Computed values

| compound | space group | system | method | remark | result |
|---|---|---|---|---|---|
| Hf0.5Zr0.5O2 + 6.25 at.% La (cation basis), orthorhombic Pbca, antipolar, with 1.56% of O sites empty to balance the dopant charge | - | lattice-matched to the polar phase's (001) plane under +3% biaxial strain, own minimum-energy orientation, cation disorder from a single Hf15Zr15La2O63 SQS | r2SCAN+rVV10 | - | ECN(O) 3.3; average length of bonds to O 2.162 Å |
| amorphous InGaZnO4 | - | In atom (bonded to 5 O at 2.06 to 2.17 Å), defect-free, quenched sample 7 | LAK on r2SCAN geometries | such values missed their lab check, which had only other elements; a learned potential made the glass | ¹¹⁵In quadrupole coupling C_Q (eQV_zz/h) 269 MHz |
| isolated neutral Lu–Ir atom pair | - | lowest unrestricted SCF solution located | scalar-relativistic r2SCAN | - | net number of unpaired electrons at 0.45 Å 0.00; net number of unpaired electrons at 0.5 Å 2; net number of unpaired electrons at 0.6 Å 2; net number of unpaired electrons at 0.7 Å 2; net number of unpaired electrons at 0.8 Å 2; net number of unpaired electrons at 0.9 Å 0.00 |
| reaction Ru(EtCp)(dmpd)* → Ru(cyclo[C(CHCH3)CHCHCHCH])(dmpd)* + H* on Ru(0001) precovered with 3.8 NH per nm² | - | 1.59 nm² cell, dmpd: 2,4-dimethylpentadienyl | RPBE//rev-vdW-DF2 | any barrier to entering the layer is left out | TS energy vs. gas-phase reactant 2.08 eV |
| HfO2 + 6.25 at.% Al (cation basis), orthorhombic Pbca, antipolar, with 1.56% of O sites empty to balance the dopant charge | - | lattice-matched to the polar phase's (001) plane under +2% biaxial strain, own minimum-energy orientation, cation disorder from a single Hf30Al2O63 SQS | PBEsol | not checked against measurements | film energy relative to the polar orthorhombic phase (Pca2_1) film 1.4 meV per formula unit |
| tetragonal (P42/nmc) Hf0.5Zr0.5O2 with Ba on 3.12% of the cation sites and compensating vacancies on 1.56% of the O sites | - | clamped to the polar phase's (111) plane at +1% biaxial strain, in its own lowest orientation, one quasi-random Zr16Hf15BaO63 cell | PBEsol | not checked against measurements; the tetragonal cell is distorted, and is tetragonal only on average | average high-frequency dielectric constant ε_∞ 5.34 |
| Si–Br bond scission via acid hydrolysis with H3O⁺(aq) in the post-halogen-etch silicon model cluster SiH2(SiH3)–Br | - | extra explicit waters: 3, etchant: 1 M, mechanism: associative | LC-ωPBE-D3(BJ)/SMD//B3LYP-D4 | this method missed its lab check; the change with temperature is unreliable; rough, as its top isn't a saddle; probably too high, as the hydronium must stay beside the bond | decadic logarithm of the Eyring–Polanyi rate per bond in s⁻¹ at 80 °C with etchant at 1 mol dm⁻³ 2.9; decadic logarithm of the Eyring–Polanyi rate per bond in s⁻¹ at 160 °C with etchant at 1 mol dm⁻³ 2.8 |
| amorphous In-Ga mixed oxide with a molar In-to-Ga ratio of 1:1 | - | In atom (neighbours O at 2.06, 2.09, 2.11, 2.11 and 2.23 Å; nearest metal Ga at 2.96 Å; 4.76 Å from the defect) at an O vacancy (charge +1; the missing O was bonded to 1 In and 2 Ga; nearest metals Ga at 1.7 Å, In at 1.9 Å, Ga at 2.5 Å, Ga at 3.3 Å and In at 3.4 Å) | HSE06 on r2SCAN geometries | not checked against measurements; a learned potential made the glass; this method's Ga and In couplings were 30 to 70% too small in two measured radicals; the isotropic part lacks core polarization; this form is never the stable one in HSE06 | ¹¹⁵In hyperfine tensor average (A_xx + A_yy + A_zz)/3 33.5 MHz; principal hyperfine parameter A_ii of ¹¹⁵In (smallest in magnitude) 31.1 MHz; principal value of A(¹¹⁵In) with the second-largest magnitude 31.4 MHz; ¹¹⁵In HFCC (largest-magnitude principal component) 38.0 MHz |
| gaseous TiCl2(OtBu)⁻ | - | triplet, anion of: (tert-butoxo)dichlorotitanium | ωB97X-D3(BJ) | - | zero point energy (ZPE) 3.464 eV |
| SiO2(101) (α-cristobalite, single SiOH: 4.9 nm⁻²) | - | O atom (in Cl2HOZr; bonded to H and Zr; donating an H bond to O) of the adsorbed product of the step O-ZrCl3* + H2O → O-ZrCl2(OH)* + HCl (earlier: ZrCl4 binds at O-H and loses Cl as HCl), surface coverage 0.61 nm⁻² | r2SCAN+rVV10 | the product may have lower forms | length of the O–H bond 0.97 Å; length of the O–Zr bond 1.92 Å; H···acceptor distance of the hydrogen bond donated to O 1.95 Å; z − z(top heavy atom of the adsorbate-free surface) 1.6 Å |
| HiPr-amd adsorbed on Si-terminated CoSi2(111) | - | HiPr-amd: N,N'-diisopropylacetamidine | detailed balance with unit sticking on r2SCAN+rVV10//rev-vdW-DF2 | the same calculation in rev-vdW-DF2 missed its lab check on binding energies | log10 of the desorption rate constant in s⁻¹ at 200 °C 1.4; log10 of the desorption rate constant in s⁻¹ at 300 °C 4.4; log10 of the desorption rate constant in s⁻¹ at 400 °C 6.6 |
| a free-standing (211) film of 5 cation layers cut from antipolar orthorhombic (Pbca) HfO2 | - | indexed on a 10.0 × 5.2 × 5.0 Å cell, at -3% biaxial strain, bare | r2SCAN+rVV10 | not checked against measurements | cation Bader charge averaged over cation layer 1 on both sides (layer 1 = outermost) 2.63 e; cation Bader charge averaged over cation layer 2 on both sides (layer 1 = outermost) 2.65 e; cation Bader charge averaged over cation layer 3 on both sides (layer 1 = outermost) 2.65 e |
| bare W(110) | - | full inhibitor layer of ethanol (bound by EtOH → C2H5O* + ½ H2), 1.48 nm² cell, 6.7 molecules per nm² | RPBE//r2SCAN+rVV10 | r2SCAN+rVV10 missed its lab check on layers' densities and losses | reaction energy per molecule, averaged over the layer -0.23 eV; reaction energy of putting back the most weakly held molecule 0.70 eV |
| gas-phase dissociative ionization e⁻ + TiCl3(StBu) → TiCl3⁺ + StBu + 2 e⁻ | - | - | B2GP-PLYP-D3(BJ)//ωB97X-D3(BJ) | not checked against measurements | 0 K thermochemical limit for the reaction 11.82 eV |
| second transition state in the aqueous cleavage of the Ge-O bond of Ge(OH)3-OSiH3 (a cluster model of SiGe's oxide) by HCl | - | 3 further explicit waters, etchant at 1 mol/L, its parts already together, associative path; at this point: 2 H transfers | ωB97M-V/SMD//B3LYP-D4 | - | Ge-O WBO (bond to leaving group) 0.44; charge of the central Ge in Knizia's intrinsic atomic orbital scheme 1.60 e; IAO atomic charge on the departing O atom -0.89 e |
| N2H4* dissociation to NH2NH* + H* on F/Mo(110) with 7.1 F atoms/nm² | - | A = 1.12 nm² | r2SCAN+rVV10//rev-vdW-DF2 | the same calculation in rev-vdW-DF2 missed its lab check on clean surfaces' barriers; the layer rearranges into a higher form than its reference, and a lower one may exist | activation barrier relative to the adsorbed reactant 0.91 eV; transition-state energy relative to the separately adsorbed products 1.68 eV; difference in gas-referenced transition-state energy between the covered and clean surfaces (covered − clean) 0.12 eV |
| gas-phase reaction Se(NEtMe)2 + H2O → Se(NEtMe)(OH) + HNEtMe | - | - | PBE0-D3(BJ) | not checked against measurements; the barrier from the reactants' complex may be much higher | enthalpy of activation at 298 K (one step, relative to separated reactants) 111.2 kJ/mol; entropic term ΔS‡ of the one-step barrier at 298 K and 1 bar, measured from separated reactants -157 J/(mol K) |
| gaseous tetramethoxotin (Sn(OMe)4) | - | C atom (bonded to 3 H and O; one of 4 alike), isolated gas-phase molecule | r2SCAN ΔSCF on r2SCAN+rVV10 geometries | - | binding energy E_b of the carbon 1s level with respect to the vacuum level on a scale anchored to one measured peak 292.08 eV; shift in C 1s core ionisation energy relative to carbon attached to 4 H in CH4 gas 1.24 eV; initial-state contribution to the C 1s core-level shift relative to C bonded to 4 H in gas-phase CH4 1.78 eV; final-state relaxation contribution to the C 1s chemical shift from carbon bonded to 4 hydrogen atoms in the free CH4 molecule -0.54 eV |
| ligand-exchange equilibrium [TiO(H2O)5]²⁺ + C5H8O2 ⇌ [Ti(C5H7O2)(OH)(H2O)3]²⁺ + 2 H2O in water | - | ligand, in any protonation state: acetylacetonate | ωB97M-V/SMD//B3LYP-D4 with 12 explicit outer waters plus a DLPNO-CCSD(T) correction found without them | not checked against measurements, and ωB97M-V/SMD's mean absolute error on binding constants is 1.8 log units | log K at 25 °C -3.7 |
| Si2N2O | Cmc21 | F on O's site next to interstitial H, in its lowest form at each charge | DD-r2SCAN | not checked against measurements | defect relaxation volume in charge state -2 at E_F = E_VBM 3.2 Å3; relaxation volume (charge state -2, electron reservoir at the CBM) -17.1 Å3; biaxial strain coefficient of the formation energy ((001) plane, tensile strain positive) in charge state -2, Fermi energy at the valence-band maximum 7 meV/%; ∂E_form/∂ε for [100] uniaxial loading with free lateral relaxation, tensile strain positive, charge -2, Fermi energy at the VBM 0 meV/% |
| bare (100) face of TiN | - | reaction RuO4 → RuO3* + O* at a full inhibitor layer of CF3COOH (bound by CF3COOH → C2O2F3* + ½ H2; 5.6 per nm²), less one molecule per cell,, A = 1.78 nm², P = 10 Pa | transition-state theory on optB88-vdW//r2SCAN+rVV10 | not checked against measurements; the product can fall back, so it assumes a further step that takes 1 s; with estimated vibrations | log10(r_net / s⁻¹) per site at 150 °C, competing reactions neglected -7.6; log10(r_net / s⁻¹) per site at 250 °C, competing reactions neglected -5.9; log10(r_net / s⁻¹) per site at 350 °C, competing reactions neglected -4.8 |
| clean Si(001)-2×1 | - | reaction 2 Sb (top layer) → Sb2(g) + a dimer vacancy (desorption of a group V dimer) at the two atoms of one dimer (bare Sb and bare Sb), 2.36 nm² cell | rev-vdW-DF2//r2SCAN+rVV10 | not checked against measurements; a spin crossing wasn't calculated; its electronic state is in doubt; no saddle was found | activation energy E_a 5.21 eV |
| gaseous Ge2H6 | - | name: digermane | binary-encounter-Bethe (BEB) theory on Hartree-Fock orbitals with an ωB97M-V threshold | not checked against measurements | electron-impact TICS at 12 eV 0.333 Å²; electron-impact TICS at 15 eV 1.77 Å²; electron-impact TICS at 20 eV 4.27 Å²; electron-impact TICS at 30 eV 7.44 Å²; electron-impact TICS at 50 eV 9.25 Å²; electron-impact TICS at 70 eV 9.20 Å² |
| gas-phase dissociative electron attachment e⁻ + InMe(OAc) → In(OAc)⁻ + CH3 | - | - | B2GP-PLYP-D3(BJ)//ωB97X-D3(BJ) | not checked against measurements | 0 K thermochemical limit for the reaction 0.43 eV |